gas-phase dissociative electron attachment e⁻ + PH2(NEt2) → PH(NEt2)⁻ + H | CCSD(T)//ωB97X-D3(BJ) (remark: not checked against measurements) | thermochemical threshold energy at 0 K 2.32 eV
gas-phase dissociative electron attachment e⁻ + V(NMe2)3 → V(NMe2)2⁻ + NMe2 | r2SCAN-D4//ωB97X-D3(BJ) (remark: not checked against measurements; a ground state's spin is unsure) | thermochemical threshold energy at 0 K 2.72 eV
gas-phase ion-pair formation e⁻ + VO(OMe) → VO⁺ + OCH3⁻ + e⁻ | CCSD(T)//ωB97X-D3(BJ) (remark: not checked against measurements; some of this molecule's thresholds have a large triples correction) | thermochemical threshold energy at 0 K 9.84 eV
gas-phase dissociative electron attachment e⁻ + SnMe3(OCH2CF3) → SnMe2(OCH2CF3) + CH3⁻ | PBE0-D3(BJ)//ωB97X-D3(BJ) (remark: not checked against measurements) | thermochemical threshold energy at 0 K 2.93 eV
OH⁻ + WCl5 fragmentation channel in DEA to gaseous WCl5(OH) | r2SCAN-D4//ωB97X-D3(BJ) (remark: not checked against measurements) | thermochemical threshold energy at 0 K 1.50 eV
gas-phase electron-impact dissociative ionization RuCl2(OH) + e⁻ → OH⁺ + RuCl2 + 2e⁻ | CCSD(T)//ωB97X-D3(BJ) (remark: not checked against measurements; a ground state's spin is unsure) | thermochemical threshold energy at 0 K 15.38 eV
the gas-phase dissociative ionization e⁻ + Hf(OtBu)3 → Hf(OtBu)2 + OtBu⁺ (rearranged) + 2 e⁻ | ωB97M-V//ωB97X-D3(BJ) (remark: not checked against measurements) | thermochemical threshold energy at 0 K 10.71 eV
gas-phase ion-pair process e⁻ + TeBr(NH2) → TeBr⁺ + NH2⁻ + e⁻ | r2SCAN-D4//ωB97X-D3(BJ) (remark: not checked against measurements) | thermochemical threshold energy at 0 K 10.23 eV
gas-phase EI fragmentation PO2I + e⁻ → [POI]⁺ + O + 2e⁻ | ωB97M-V//ωB97X-D3(BJ) (remark: not checked against measurements) | thermochemical threshold energy at 0 K 14.51 eV
gas-phase ion-pair formation e⁻ + GeMe2Cl → GeMe2⁺ + Cl⁻ + e⁻ | r2SCAN-D4//ωB97X-D3(BJ) (remark: not checked against measurements) | thermochemical threshold energy at 0 K 7.51 eV
the gas-phase dissociative electron attachment e⁻ + HfF3(NH2) → HfF3⁻ + NH2 | CCSD(T)//ωB97X-D3(BJ) (remark: not checked against measurements) | thermochemical threshold energy at 0 K 3.29 eV
gas-phase dissociative electron attachment e⁻ + IrCp(CO) → Ir(CO) + Cp⁻ | r2SCAN-D4//ωB97X-D3(BJ) (remark: not checked against measurements; a ground state's spin is unsure) | thermochemical threshold energy at 0 K 1.53 eV
gas-phase dissociative electron attachment e⁻ + BH(NMe2) → BH⁻ + NMe2 | B2GP-PLYP-D3(BJ)//ωB97X-D3(BJ) (remark: not checked against measurements) | thermochemical threshold energy at 0 K 4.61 eV
dissociation of an isolated RuH2(CO)2 molecule into RuH(CO)2 and H⁻ upon capture of a free electron | B2GP-PLYP-D3(BJ)//ωB97X-D3(BJ) (remark: not checked against measurements) | thermochemical threshold energy at 0 K 2.42 eV
gas-phase ion-pair formation e⁻ + SiEt(NMe2)2 → SiEt(NMe2)⁺ + NMe2⁻ + e⁻ | PBE0-D3(BJ)//ωB97X-D3(BJ) (remark: not checked against measurements) | thermochemical threshold energy at 0 K 9.18 eV
gas-phase ion-pair process e⁻ + InH2(NH2) → InH2⁺ + NH2⁻ + e⁻ | CCSD(T)//ωB97X-D3(BJ) (remark: not checked against measurements) | thermochemical threshold energy at 0 K 9.27 eV
the gas-phase ion-pair formation e⁻ + Mo(CO)5(PH3) → Mo(CO)5⁻ + PH3⁺ + e⁻ | B2GP-PLYP-D3(BJ)//ωB97X-D3(BJ) (remark: not checked against measurements) | thermochemical threshold energy at 0 K 9.36 eV
gas-phase dissociative ionization e⁻ + AlHEt → AlH + C2H5⁺ + 2 e⁻ | PBE0-D3(BJ)//ωB97X-D3(BJ) (remark: not checked against measurements) | thermochemical threshold energy at 0 K 9.97 eV
ionizing electron–Ru(C2H4)(CO)2 collision in the gas phase that yields the Ru(CO)2 cation, a neutral C2H4 fragment and 2 free electrons | B2GP-PLYP-D3(BJ)//ωB97X-D3(BJ) (remark: not checked against measurements) | thermochemical threshold energy at 0 K 9.47 eV
gas-phase dissociative electron attachment e⁻ + Ru(tBu-dad) → Ru + tBu-dad⁻, tBu-dad: 1,4-di-tert-butyl-1,4-diazabutadiene | PBE0-D3(BJ)//ωB97X-D3(BJ) (remark: not checked against measurements; a ground state's spin is unsure; an atom's spin-orbit lowering may be too small) | thermochemical threshold energy at 0 K 2.10 eV
the gas-phase dissociative ionization e⁻ + Hf(NHMe)(OMe)3 → Hf(NHMe)(OMe)2⁺ + OCH3 + 2 e⁻ | r2SCAN-D4//ωB97X-D3(BJ) (remark: not checked against measurements) | thermochemical threshold energy at 0 K 10.65 eV
dissociation of an isolated FeH(CO)2 molecule into Fe(CO)2 and H⁻ upon capture of a free electron | B2GP-PLYP-D3(BJ)//ωB97X-D3(BJ) (remark: not checked against measurements; the double hybrid and the other functionals disagree; a ground state's spin is unsure; spin-contaminated) | thermochemical threshold energy at 0 K 1.09 eV
gas-phase dissociative electron attachment e⁻ + MoCl3(NEtMe) → MoCl2(NEtMe) + Cl⁻ | ωB97M-V//ωB97X-D3(BJ) (remark: not checked against measurements) | thermochemical threshold energy at 0 K -0.20 eV
capture of a free electron by vapor-phase Co(CO)(NO) with dissociation to Co(NO)⁻ + CO | B2GP-PLYP-D3(BJ)//ωB97X-D3(BJ) (remark: not checked against measurements) | thermochemical threshold energy at 0 K 0.94 eV